* LaO(NO<sub>3</sub>) (Pcca, #54): DFT-HSE06 calculated band gap 4.6 eV
* C<sub>6</sub>H<sub>8</sub>Cl<sub>2</sub>N<sub>4</sub>O<sub>8</sub> (P2<sub>1</sub>/c, #14): DFT-HSE06 calculated band gap 5.1 eV